* h-BN in P63/mmc, Al on B's site next to N on B's site, at the measured lattice, charge +1, spin 1/2, about C1 symmetry, nucleus: N with 1 N at 1.34 Å, 1 B at 1.46 Å and 1 Al at 1.80 Å, 1.34 Å from the atom with the most spin: r²SCAN on HSE06 geometries ¹⁴N NQCC 5.47 MHz, spin density integrated over the atom's Voronoi cell 0.142 electrons